DFT results

r2SCAN predicts that Ge_Te in chalcopyrite silver aluminum ditelluride (on 1 of 16 sublattice sites) has a substitution energy of 2.33 eV.
HSE06 predicts that S_P (site 3 of 3) in InAl2P3 (Cc) (on 1 of 24 sublattice sites) has a substitution energy of 0.54 eV.
r2SCAN predicts that Hg_Zn (4-fold site) in CrZnSF5 (P1) (on 1 of 4 sublattice sites) has a substitution energy of 2.44 eV.
r2SCAN gives N_O in iridium(IV) oxide (IrO2) (Pa-3) (on 1 of 16 sublattice sites) a substitution energy of 1.94 eV.
PBEsol gives Hg substituting for Ga (4-fold site) in Ca2TaIr4Ga3 (C222) (1 in 9) (remark: doubtful: it relaxed to a cell whose proportions differ from the given one's by over 8%) a substitution energy of 1.91 eV.
HSE06 predicts that In_V in calcium metavanadate (CaV2O6) (C2/m) (on 1 of 6 sublattice sites) (remark: doubtful: it includes the strain energy of another functional's geometry) has a substitution energy of 8.36 eV.
PBEsol predicts that Ir_Hg in zinc-blende mercury(II) selenide (on 1 of 16 sublattice sites) has a substitution energy of 2.09 eV.
r2SCAN+rVV10 predicts that Tl_Al (next to 6 Al and 6 Mn) in MnAl2 (Cmcm) (on 1 of 24 sublattice sites) (remark: not the ground state; doubtful: it includes the strain energy of another functional's geometry) has a substitution energy of 2.08 eV.
PBEsol gives Br_S (next to 4 Cd) in Cd4ZnS4Te (I-4m2) (on 1 of 12 sublattice sites) a substitution energy of 0.87 eV.
WC gives Zn_Mg (site 1 of 2) in CaMg6Y (P4/mmm) (on 1 of 24 sublattice sites) (remark: doubtful: it includes the strain energy of another functional's geometry) a substitution energy of 0.13 eV.
HSE06 predicts that Ge_Si (site 2 of 2) in PdSi3P4 (I-42m) (on 1 of 12 sublattice sites) (remark: doubtful: it includes the strain energy of another functional's geometry) has a substitution energy of 0.36 eV.
PBEsol gives Ti_Ga in In3GaP3As (Amm2) (on 1 of 4 sublattice sites) a substitution energy of 0.42 eV.
HSE06 predicts that Sn substituting for Ga (next to 3 As and 1 P) in Ga8PAs7 (I-42m) (1 in 16) (remark: doubtful) has a substitution energy of 1.91 eV.
optPBE-vdW gives Au substituting for Si in BaSi2 (P4332) (1 in 16) (remark: doubtful: it includes the strain energy of another functional's geometry) a substitution energy of -0.89 eV.
SevenNet-l3i5 (machine-learned potential) predicts that Al_Si in IrPtSi4 (Fddd) (on 1 of 16 sublattice sites) (remark: doubtful: it relaxed to a cell whose proportions differ from the given one's by over 8%) has a substitution energy of -0.82 eV.
PET-OMat-S (machine-learned potential) predicts that Rh_Ta in ferroelectric lithium metatantalate (R3c) (on 1 of 8 sublattice sites) has a substitution energy of 8.99 eV.